DFT results

At the DFT-PBE level, layered LiCoO2 in R-3m (under uniaxial strain of +0.5% in the [0001] direction) shows a calculated Eg of 1.0 eV.

In experiments on SnSe (Pnma), the transverse speed of sound is 1250 m/s (ultrasonic pulse echo) and the Debye temperature is 142 K (single crystal, 300 K, from elastic constants, from sound velocities along b, ultrasonic pulse-echo). In experiments on SnSe (α, Pnma), the longitudinal speed of sound is 2717 m/s, or 2.717 km/s. According to DFT-PBE, rock-salt SnSe has a longitudinal acoustic velocity (polycrystalline average) of 3.878 km/s, a shear sound speed (polycrystalline) of 2.241 km/s and a Debye temperature from elastic constants of 244.9 K.

According to DFT-PBEsol, Zr2N2O in I4/mmm has a softest optical mode frequency at q = 0 (negative if unstable) of 160.7 cm-1.

At the DFT-PBEsol level, Pb2HfZrO6 in P4mm ((110)-plane biaxial strain: +0.8%) shows an atomic volume of 14 Å3/atom.

At the PBE0@PBE level, Mg2ZnO3 in C2/m ((001)-plane biaxial strain: -1%) shows a calculated direct gap Eg,dir of 5.766 eV.

According to DFT-PBEsol, MoReS2Se2 in P-6m2 has an electronic density of states near the Fermi level (within about 0.2 eV) of 0.385 states/eV per atom.

At the DFT-PBE level, In6GeS in P-6m2 (at 2 GPa) shows an atomic volume of 30 Å3/atom.

According to MACE-MPA-0+D3(BJ) (machine-learned potential), tetragonal BiOI in P4/nmm has a formation energy from the elements of -1.3 eV atom⁻¹.

According to PBE+U, Li2MnGeO5 in P4/nmm has an atomic volume of 11 Å3/atom.

According to DFT-HSE06, GeSi11 in Pmm2 has a calculated Eg of 1.2 eV.

At the DFT-PBEsol level, a sheet of GeSe (+2.25% uniaxial strain along a shortest lattice vector) shows a cell length a of 4.030 Å, a cell parameter along the b axis of 4.003 Å, a ⟨dNN⟩ of 2.497 Å, an out-of-plane distance between the outermost atoms of 2.652 Å, a minimum first-shell distance around Se of 2.497 Å and a maximum first-shell Se–neighbour separation r_max of 2.699 Å.

At the DFT-PBEsol level, MgIn2Te4 in I-4 shows a softest optical mode frequency at q = 0 (negative if unstable) of 47.36 cm-1.

At the SCAN level, h-BN ((0001)-plane biaxial strain: +1.5%) shows a conduction-band effective mass of 0.53 m0.

According to PET-OMat-S (machine-learned potential), Mg3Bi in Pm-3m has a longitudinal acoustic velocity (polycrystalline average) of 3.117 km/s, a shear sound speed (polycrystalline) of 1.274 km/s and a Debye temperature from elastic constants of 147.2 K.

According to DFT-PBE, Mo4Se3Te5 in Pm ((001)-plane biaxial strain: -2%) has an electronic density of states near the Fermi level (within about 0.4 eV) of 0.330 states/eV per atom.

At the PET-OMAD-S (machine-learned potential) level, InAlPSb in P3m1 (+0.75% biaxial strain in the (11-20) plane) (remark: without LO-TO splitting) shows an ω_max(Γ) of 393 cm-1.

Measurements on NbO2 (P42/mnm) find a density of 5.9 g/cm³ (rutile type) and a = 4.84, c = 2.99 Å (rutile type, powder). At the DFT-PBEsol level, rutile NbO2 shows a mass per unit volume of 5.939 g/cm3, a ⟨dNN⟩ of 2.012 Å, a cell length a of 4.918 Å, a cell parameter along the c axis of 2.888 Å and a mean Nb-site bond distance (CN = 6) of 2.042 Å.

According to rVV10, Hf3Zr2S3Se7 in P3m1 ((0001)-plane biaxial strain: -1.5%) has an E_strain of 4.858 meV/atom and a half-trace of the in-plane stress tensor (compression negative) of -2.149 GPa.

According to rSCAN, Al3AsBi2 in P3m1 (cell parameters taken from Al3AsSb2) has a calculated Eg of 0.2 eV.

According to DFT-PBE, La2ScLuO6 in Pm has a minimum first-shell distance around Sc of 2.007 Å and a maximum first-shell Sc–neighbour separation r_max of 2.048 Å.

According to GFN1-xTB (tight binding), Co3NiSi8 in Cmmm (under uniaxial strain of +4.5% in the [100] direction) has an E_strain of 10.36 meV/atom and a uniaxial stress (+ tensile, − compressive) of 5.408 GPa.

At the DFT-PBEsol level, InAlAs2 in P4/mmm shows a bulk modulus B0 of 80 GPa.

According to PBE+D3(BJ), Mo4S7Se in P3m1 has an atomic volume of 18 Å3/atom.

According to DFT-PBEsol, ZnZrO2Se in P4/mmm has a formation energy from the elements of -1.7 eV atom⁻¹.